{"formula": "monoclinic SrGeV2O8(100) slab", "sg": "C2/m, No. 12", "case": "t_film = 8.4 Å", "xc": "DFT-PBEsol", "calculated smallest valence-to-conduction band gap at the same k-point [eV]": 1.332}
{"formula": "MgB2C2", "sg": "Pnnm", "case": "(001) surface, 5.5 Å film", "xc": "PBEsol+D3(BJ)", "calculated smallest valence-to-conduction band gap at the same k-point [eV]": 1.277}
{"formula": "Li4BaAs2", "sg": "R-3m", "case": "(10-11) surface, 11.4 Å film", "xc": "LAK", "calculated smallest valence-to-conduction band gap at the same k-point [eV]": 1.571}
{"formula": "monoclinic RbSnCl3(100) slab", "sg": "P21/m, No. 11", "case": "t_film = 22.0 Å", "xc": "hybrid DFT (HSE06)", "calculated smallest valence-to-conduction band gap at the same k-point [eV]": 4.108}
{"formula": "hexagonal Sr3CoC3N3(0001) slab", "sg": "P63/m, No. 176", "case": "t_film = 5.3 Å", "xc": "hybrid DFT (HSE06)", "calculated smallest valence-to-conduction band gap at the same k-point [eV]": 0.983}
{"formula": "tetragonal Zn2SnGeAs4(100) slab", "sg": "I-4, No. 82", "case": "t_film = 5.7 Å", "xc": "HSEsol", "calculated smallest valence-to-conduction band gap at the same k-point [eV]": 0.465}
{"formula": "tetragonal TlCdF2Br", "sg": "P4mm, No. 99", "xc": "DFT (LDA)", "calculated smallest valence-to-conduction band gap at the same k-point [eV]": 2.916}
{"formula": "rhombohedral PbSnSSe", "sg": "R-3m, No. 166", "xc": "HISS", "calculated smallest valence-to-conduction band gap at the same k-point [eV]": 0.359}
{"formula": "trigonal Mg2CdZnO4", "sg": "P3m1, No. 156", "xc": "DFT (LDA)", "calculated smallest valence-to-conduction band gap at the same k-point [eV]": 0.701}
{"formula": "tetragonal Ga4AlP4As(100) slab", "sg": "I-4m2, No. 119", "case": "t_film = 3.9 Å", "xc": "hybrid DFT (HSE06)", "calculated smallest valence-to-conduction band gap at the same k-point [eV]": 2.735}
{"formula": "orthorhombic ordered Bi2S1.5Se1.5", "sg": "Pmc21, No. 26", "xc": "HSEsol", "calculated smallest valence-to-conduction band gap at the same k-point [eV]": 1.563}
{"formula": "tetragonal ordered Ga0.5Al0.5Sb(110) slab", "sg": "I-42d, No. 122", "case": "t_film = 17.4 Å", "xc": "HISS+SOC", "calculated smallest valence-to-conduction band gap at the same k-point [eV]": 1.555}
{"formula": "SbAlTe3", "sg": "P-1", "case": "(001) surface, 21.5 Å film", "xc": "hybrid DFT (HSE06)", "calculated smallest valence-to-conduction band gap at the same k-point [eV]": 0.281}
{"formula": "In3Te2", "sg": "R-3m", "case": "(11-20) surface, 4.3 Å film", "xc": "hybrid DFT (HSE06)", "remark": "doubtful", "calculated smallest valence-to-conduction band gap at the same k-point [eV]": 0.519}
{"formula": "monoclinic Ba3NF3", "sg": "P21/m, No. 11", "xc": "hybrid DFT (HSE06)", "calculated smallest valence-to-conduction band gap at the same k-point [eV]": 2.702}
{"formula": "rhombohedral Sr2TeBr2", "sg": "R-3m, No. 166", "xc": "HSE06+D3", "calculated smallest valence-to-conduction band gap at the same k-point [eV]": 4.011}